Simulation summary

Compound & Space group & Case & Theory & Remark & Result \\
\hline
BaCu2O4 & I41/a & Cl substituting for O, 1 in 16 & MS0 & - & net μ_spin per cell 1 Bohr magnetons; maximum site-projected spin moment 0.500 Bohr magnetons \\
V3SrO7 & Pmmn & P_O center (2-fold site), site fraction 1/28 & DFT (PBEsol) & - & net μ_spin per cell 11 Bohr magnetons; maximum site-projected spin moment 0.736 Bohr magnetons \\
MoCs2OBr5 & I4mm & N_O center, site fraction 1/4 & r2SCAN+rVV10 & - & net μ_spin per cell 3 Bohr magnetons; maximum site-projected spin moment 0.473 Bohr magnetons \\
Cs2BrClF2 & I4mm & neutral Cs vacancy (site 2 of 2), 30-atom cell & DFT (PBEsol) & - & net μ_spin per cell 1 Bohr magnetons; maximum site-projected spin moment 0.073 Bohr magnetons \\
Zn4S3Se & Pmc21 & Ga_Zn center (site 2 of 4), site fraction 1/16 & vdW-DF2 & doubtful: the moment doesn't fit the electron count, so bands are partly filled on this k-mesh & net μ_spin per cell 0.574 Bohr magnetons; maximum site-projected spin moment 0.153 Bohr magnetons \\
RbHgTlCl6 & P312 & neutral Li interstitial, 27-atom cell & r2SCAN meta-GGA & doubtful: the moment doesn't fit the electron count, so bands are partly filled on this k-mesh & net μ_spin per cell 0.750 Bohr magnetons; maximum site-projected spin moment 0.082 Bohr magnetons \\
ZrHf4S10 & P-3m1 & V_S[0] center (site 2 of 5), supercell of 60 atoms & r2SCAN meta-GGA & doubtful: the moment doesn't fit the electron count, so bands are partly filled on this k-mesh & net μ_spin per cell 1.192 Bohr magnetons; maximum site-projected spin moment 0.110 Bohr magnetons \\
Ga2S2Te & I41md & Be_Ga center, site fraction 1/16 & r2SCAN meta-GGA & - & net μ_spin per cell 1 Bohr magnetons; maximum site-projected spin moment 0.376 Bohr magnetons \\
ZnCdMg2O4 & P4/mmm & V_Zn[0] center, supercell of 32 atoms & DFT-LDA & doubtful: the moment doesn't fit the electron count, so bands are partly filled on this k-mesh & net μ_spin per cell 1.711 Bohr magnetons; maximum site-projected spin moment 0.139 Bohr magnetons \\
Ca2MnWO6 & P21/c & neutral O interstitial, 40-atom cell & r2SCAN meta-GGA & not the ground state & net μ_spin per cell 18 Bohr magnetons; maximum site-projected spin moment 4.326 Bohr magnetons \\
strontium metasilicate (SrSiO3) & Pm-3m & Er_Sr center, site fraction 1/8 & AM05+U & doubtful & net μ_spin per cell 2.577 Bohr magnetons; maximum site-projected spin moment 2.570 Bohr magnetons \\
V2Ni2SrO8 & R-3 & neutral antisite vanadium on the Sr sublattice, supercell of 52 atoms & r2SCAN meta-GGA & - & net μ_spin per cell 3 Bohr magnetons \\
calcium metagermanate (CaGeO3) & C2/c & V_Ca[0] center (site 2 of 2), supercell of 40 atoms & DFT (PBEsol) & - & net μ_spin per cell 2 Bohr magnetons; maximum site-projected spin moment 0.344 Bohr magnetons \\
molybdenite (molybdenum disulfide) & P63/mmc & Ce_Mo center, site fraction 1/8 & rVV10 & doubtful: the moment doesn't fit the electron count, so bands are partly filled on this k-mesh & net μ_spin per cell 0.812 Bohr magnetons; maximum site-projected spin moment 0.110 Bohr magnetons \\
PuO2 & Fm-3m & P substituting for O, 12.5% P & DFT (PBEsol) & - & net μ_spin per cell 15 Bohr magnetons; maximum site-projected spin moment 3.542 Bohr magnetons \\
barium titanate (BaTiO3) & Amm2 & Rb_Ba center, site fraction 1/8 & r2SCAN meta-GGA & doubtful & net μ_spin per cell 0.332 Bohr magnetons; maximum site-projected spin moment 0.026 Bohr magnetons \\